Simulation summary

| Formula | Symmetry | System | Theory | Theoretical band gap [eV] |
|---|---|---|---|---|
| orthorhombic PdAu₇ | Cmmm | ε_[100] = -1%, uniaxial | GGA-PBEsol | 0.00 |
| tetragonal In₂GaN₃ | I4̄m2 | - | GGA-PBE | 0.00 |
| MgHg3Ge2Se8 | C2 | +1.6% biaxial strain in the (001) plane | HSE | 1.25 |
| tetragonal Cs₂PbSnBr₆ | P4/mmm | P4/mmm site ordering, fraction of unlike pairs = 33% | HSEsol | 1.39 |
| BeCd4Se2Te3 | Cm | -1% uniaxial strain along [001] | GGA-PBEsol | 0.67 |
| tetragonal Pb₂ZnTe₃ | I4/mmm | pressure: 2 GPa | r²SCAN | 0.00 |
| orthorhombic SnSiO₄ | Cmmm | ε_[100] = -1.6%, uniaxial | PBE0@PBE | 4.92 |
| trigonal TaSiCSn | P3m1 | pressure: 5 GPa | WC | 0.00 |